r2SCAN meta-GGA run on CoVSi (F-43m, No. 216), (001)-plane biaxial strain: -3% finished: electron effective mass = 0.26 electron masses
GGA-PBE run on AlIn2Sc2N5 (C2/m, No. 12), ε_[010] = +0.75%, uniaxial finished: electron effective mass = 0.53 electron masses
GGA-PBEsol run on Al2GaYN4 (C2/m, No. 12) finished: electron effective mass = 0.44 electron masses
GGA-PBE run on InSc2AlO6 (R3), +1% biaxial strain in the (0001) plane finished: electron effective mass = 0.49 electron masses
r2SCAN+rVV10 run on GeZnO2 (Pmma) finished: electron effective mass = 0.47 electron masses
GGA-PBEsol run on TiZrSr2O6 (Amm2, No. 38) finished: electron effective mass = 0.64 electron masses
PBEsol+D3(BJ) run on GaIn3Se4 (P3m1, No. 156) (remark: doubtful: the gap is so narrow that the bands may be inverted) finished: electron effective mass = 0.06 electron masses
GFN1-xTB (tight binding) run on 6H-carborundum (P63mc, No. 186) finished: electron effective mass = 0.60 electron masses; vs experiment: electron mass 0.69 m_e (6H)
GGA-PBEsol run on GaSc5N6 (C2/m, No. 12), lattice parameters set to Sc5InN6 values finished: electron effective mass = 0.29 electron masses
DFT-LDA run on Al3BN4 (Cmc21, No. 36) finished: electron effective mass = 0.56 electron masses
GGA-PBEsol run on TiSi2O6 (C2, No. 5), (100)-plane biaxial strain: +2% (remark: doubtful) finished: electron effective mass = 4.44 electron masses
GGA-PBEsol run on Ba3ZrTi2O9 (P4mm), -1.2% uniaxial strain along [100] finished: electron effective mass = 0.64 electron masses
GGA-PBEsol run on InScN2 (P4/nmm, No. 129) finished: electron effective mass = 0.31 electron masses
GGA-PBEsol run on K3ScF6 (Fm-3m), on the lattice of K3GaF6 finished: electron effective mass = 0.57 electron masses
GGA-PBE run on antifluorite Li2S (Fm-3m) finished: electron effective mass = 0.41 electron masses
RPBE run on MgZnSe2 (R3m) finished: electron effective mass = 0.13 electron masses
vdW-DF-C09 run on MoWS2Se2 (P3m1, No. 156), (0001)-plane biaxial strain: +1.5% (remark: doubtful) finished: electron effective mass = 0.74 electron masses
rSCAN run on MgCd2Zn2Te5 (Imm2), +2% biaxial strain in the (001) plane finished: electron effective mass = 0.12 electron masses
WC run on YAlN2 (P-4m2) finished: electron effective mass = 0.29 electron masses
GGA-PBE run on GePN3 (Amm2, No. 38) finished: electron effective mass = 0.44 electron masses
vdW-DF run on Cd2SSe (R3m, No. 160), (0001)-plane biaxial strain: +1.5% finished: electron effective mass = 0.07 electron masses
GGA-PBEsol run on NaLiY2S4 (P-1), P-1 order (remark: doubtful: it relaxed to a cell whose proportions differ from the given one's by over 8%) finished: electron effective mass = 0.51 electron masses
GGA-PBE run on Zr3HfO8 (P-4m2, No. 115), (001)-plane biaxial strain: -2.4% finished: electron effective mass = 0.96 electron masses
GGA-PBE run on zinc tin trioxide (ZnSnO3) (R3c, No. 161) finished: electron effective mass = 0.17 electron masses
GGA-PBEsol run on NbTaNa2O6 (Pm, No. 6) finished: electron effective mass = 0.45 electron masses
GGA-PBEsol run on cubic perovskite calcium zirconium trioxide, at p = 1.5 GPa finished: electron effective mass = 0.50 electron masses
rev-vdW-DF2 run on Mo4SeTe7 (Pm, No. 6), (001)-plane biaxial strain: +1.5% (remark: doubtful) finished: electron effective mass = 0.83 electron masses
rSCAN run on Bi2Sb4Te9, sheet, +2% biaxial strain in its plane finished: electron effective mass = 0.10 electron masses
GGA-PBEsol run on silicon(IV) oxide (SiO2) (Pccn, No. 56), (100)-plane biaxial strain: +2% finished: electron effective mass = 0.51 electron masses; vs experiment: SiO2 (amorphous): electron mass 0.5 m_e (film, tunnelling effective mass, thermally grown thin oxide, Fowler-Nordheim tunnelling)
DFT-LDA run on TaSbO5 (Pm), -1.6% biaxial strain in the (100) plane finished: electron effective mass = 0.49 electron masses
GLLB-SC run on In4TeSeS2, sheet finished: electron effective mass = 0.24 electron masses
GGA-PBE run on La5YO9 (R3), +2.4% biaxial strain in the (0001) plane finished: electron effective mass = 1.26 electron masses